Ta$_{3}$Mn$_{2}$GaN (tantalum manganese gallium nitride) [#227], double counting: following, bands: r2scan, kelvin: 600 | r2SCAN+DMFT at 600 K, paramagnetic | DMFT gap in the paramagnetic phase 0.0 eV | DMFT mass renormalization 1.48 | DMFT electronic specific heat coefficient per formula unit 21.2 mJ/(mol K²) | max. long-lived local moment m$_{z}$ (DMFT, PM phase) 0.62 μB | max. local √⟨m_z²⟩ (DMFT) 2.12 μB
RuCoV$_{2}$GeAs [#11], double counting: fixed, bands: pbesol, kelvin: 600 | PBEsol+DMFT at 600 K with a fixed double counting, paramagnetic | DMFT gap in the paramagnetic phase 0.0 eV | DMFT mass renormalization 1.80 | DMFT electronic specific heat coefficient per formula unit 31.8 mJ/(mol K²) | max. long-lived local moment m$_{z}$ (DMFT, PM phase) 0.94 μB | max. local √⟨m_z²⟩ (DMFT) 2.10 μB
NbCoB (niobium cobalt boride) [#189], double counting: fixed, kelvin: 600 | r2SCAN+DMFT at 600 K with a fixed double counting, paramagnetic | DMFT gap in the paramagnetic phase 0.0 eV
Ni9Ge [P4/mmm], u: 6.5, double counting: fixed, bands: pbesol, kelvin: 600 | PBEsol+DMFT at 600 K with U = 6.5 eV and a fixed double counting, paramagnetic | DMFT gap in the paramagnetic phase 0.0 eV | DMFT mass renormalization 1.71 | DMFT electronic specific heat coefficient per formula unit 100.7 mJ/(mol K²) | max. long-lived local moment m$_{z}$ (DMFT, PM phase) 0.30 μB | max. local √⟨m_z²⟩ (DMFT) 1.05 μB
Mo$_{4}$Nb$_{4}$Ba$_{3}$K$_{5}$O$_{24}$ [#5], double counting: following, bands: r2scan, kelvin: 600 | r2SCAN+DMFT at 600 K, paramagnetic | DMFT gap in the paramagnetic phase 0.0 eV
Hf2Co3IrIn2 [Pn-3m], u: 6.1, double counting: fixed, bands: r2scan, kelvin: 600 | r2SCAN+DMFT at 600 K with U = 6.1 eV and a fixed double counting, paramagnetic | DMFT gap in the paramagnetic phase 0.0 eV | max. long-lived local moment m$_{z}$ (DMFT, PM phase) 0.53 μB | max. local √⟨m_z²⟩ (DMFT) 1.45 μB
LuMnAl2 [Cmcm], double counting: fixed, bands: pbesol, kelvin: 600 | PBEsol+DMFT at 600 K with a fixed double counting, paramagnetic | DMFT gap in the paramagnetic phase 0.0 eV | max. long-lived local moment m$_{z}$ (DMFT, PM phase) 2.70 μB | max. local √⟨m_z²⟩ (DMFT) 3.07 μB
LuYCo2C2 [Pmmm] | PBEsol+DMFT at 600 K with a fixed double counting, paramagnetic | DMFT gap in the paramagnetic phase 0.0 eV | DMFT mass renormalization 2.23 | DMFT electronic specific heat coefficient per formula unit 34.3 mJ/(mol K²) | max. local √⟨m_z²⟩ (DMFT) 1.54 μB | max. long-lived local moment m$_{z}$ (DMFT, PM phase) 0.65 μB